- ZrSc₃Ir₆In₄ in Pm: r²SCAN ρ_calc 11.73 g/cm^3, ⟨dNN⟩ 2.723 Å, lattice parameter along the a axis 7.728 Å, b-axis lattice constant 4.548 Å, c-axis lattice parameter 7.873 Å, angle β between the conventional lattice vectors a and c 109.9 °
- Ba₂Bi₂LiAgS₂Se₄ in Amm2: r²SCAN ρ_calc 6.159 g/cm^3, ⟨dNN⟩ 2.725 Å, lattice parameter along the a axis 10.65 Å, b-axis lattice constant 4.295 Å, c-axis lattice parameter 13.99 Å, mean nearest-neighbour (NN) distance of lithium for a coordination number of 4 2.532 Å